DFT results

Calculations on gaseous CuCl(NMe3)⁻ (doublet, anion of: chloro(trimethylamine)copper) with ωB97X-D3(BJ) (remark: the ion is at best metastable) yield a Hirshfeld atomic charge of Cu of -0.30 e, a Hirshfeld atomic charge of Cl of -0.56 e, a Hirshfeld charge on the trimethylamine ligand of -0.13 e, a Hirshfeld spin density on Cu of 0.80, a Hirshfeld spin density on Cl of 0.04 and a Hirshfeld spin population on the trimethylamine ligand of 0.15.

With ωB97X-D3(BJ), we obtain for gaseous Cu(OH)2⁺ (triplet, cation of: dihydroxocopper) a Hirshfeld atomic charge of Cu of 0.75 e, a Hirshfeld charge per hydroxo ligand of 0.13 e, a Hirshfeld spin density on Cu of 0.46 and a spin population of each hydroxido ligand (Hirshfeld) of 0.77.